crystal, space group, system, theory, remark, result, experiment
Ba₆PdAg₅, "C2/m, monoclinic", -, WC, -, density of states within about 0.4 eV of the Fermi level 0.780 states/eV per atom, -
Mg₃Ga, "R3̄m, rhombohedral", -, hybrid DFT (HSE06), -, density of states within about 0.4 eV of the Fermi level 0.322 states/eV per atom, -
HgP₂, "P4₃2₁2, tetragonal", "(001) surface, film thickness 14.7 Å", hybrid DFT (HSE06), -, electron affinity 3.16 eV, -
IrAsTe, P21/c, "(001) surface, 15.5 Å film", TM, -, electron affinity 4.55 eV, -
Ti₃Nb₂CN₄, "I4mm, tetragonal", "neutral titanium vacancy (site 3 of 3), supercell of 50 atoms", DFT (PBEsol), -, density of states within about 0.4 eV of the Fermi level 0.378 states/eV per atom, -
HfZr4Ag, P4/mmm, -, PET-OMat-S (machine-learned potential), without LO-TO splitting, highest zone-center phonon 182 cm⁻¹, -
epsilon-FeSi, -, "(001) surface, film thickness 4.4 Å", hybrid DFT (HSE06), -, theoretical band gap 0.00 eV, "bulk FeSi (B20, P213): band gap 0.05 eV (at low temperature, approximate)"
YRh₄Si₂, "P4₂/mnm, tetragonal", "neutral rhodium antisite on the silicon site, supercell of 28 atoms", DFT (r2SCAN), -, density of states within about 0.4 eV of the Fermi level 0.648 states/eV per atom, -
Ba4Cu4Co2O4SeS3, Amm2, -, DFT (PBEsol), -, volume 16.6 Å³ per atom, -
Ir2Ni8Zn, C2/m, "Ag substituting for Ir, 1 in 6", DFT (r2SCAN), -, density of states within about 0.4 eV of the Fermi level 1.015 states/eV per atom; spin polarisation near the Fermi level -49.79 %; largest spin moment on one atom 0.743 μB, -
Ti₂Ni₅Pd, "I4/mmm, tetragonal", -, DFT (PBEsol), -, volume 11.8 Å³ per atom, -
La₆P₅S, "C2/m, monoclinic", -, DFT (PBEsol), -, volume 26.4 Å³ per atom, -
Pd₃NiGe₄, "Pm, monoclinic", "neutral palladium vacancy (site 3 of 3), supercell of 32 atoms", DFT (r2SCAN), -, density of states within about 0.4 eV of the Fermi level 0.298 states/eV per atom, -
Ba₆RhPd₂Au, "R3, rhombohedral", "platinum incorporated on the rhodium sublattice, 1 in every 4 substituted", TM, doubtful: it includes the strain energy of another functional's geometry, substitution energy -1.02 eV, -
Mo₅Ge₃, "C2/c, monoclinic", -, DFT (PBEsol), -, density of states within about 0.4 eV of the Fermi level 0.691 states/eV per atom, -
BaSrPtZn, "R3m, rhombohedral", "(112̄0) surface, film thickness 8.9 Å", DFT (r2SCAN), -, mean distance to the nearest neighbour 2.803 Å; distance between the film's outermost nuclei 6.940 Å; shortest distance between two atoms 2.476 Å, -
AlCu, "P2₁/m, monoclinic", "(010) surface, film thickness 10.0 Å", DFT (r2SCAN), -, surface energy 1.48 J/m², -
Pt₃TeS₂Se₃, "Cm, monoclinic", -, HSE06+D3(BJ), -, density of states within about 0.4 eV of the Fermi level 0.101 states/eV per atom, -
Cs2ScCoBr6, P-3m1, "neutral Cs interstitial, 30-atom cell", DFT (PBEsol), -, net spin moment of the cell 4.999 μB; largest spin moment on one atom 1.819 μB, -
Cu3Au-type Pt₃In, -, "titanium incorporated on the indium sublattice, 1 in every 8 substituted", DFT (r2SCAN), -, density of states within about 0.4 eV of the Fermi level 0.621 states/eV per atom, -
ordered InP₀.₁₂₅As₀.₇₅Sb₀.₁₂₅, "Fmm2, orthorhombic", "neutral phosphorus antisite on the indium site (next to 4 As), supercell of 32 atoms", DFT (PBEsol), doubtful, net spin moment of the cell 0.305 μB; largest spin moment on one atom 0.033 μB, -
TaSn₃SSe₇, "P3m1, trigonal", "yttrium incorporated on the tantalum sublattice, 1 in every 4 substituted", MACE-MPA-0 (machine-learned potential), doubtful: it includes the strain energy of another functional's geometry, substitution energy -3.14 eV, -
Fe₅Ir, "Cmmm, orthorhombic", "(100) surface, film thickness 8.1 Å", hybrid DFT (HSE06), -, work function 4.86 eV, -
CaMgAu2, -, "(10-10) film, about 9 Å thick (on the ordered crystal's own axes), with Zn for the outermost Au", DFT (r2SCAN), -, work function 3.48 eV, -